Within HSE06@PBE, NaAg2PS4 (I-42m) is found to have a computed smallest direct gap of 3.248 eV.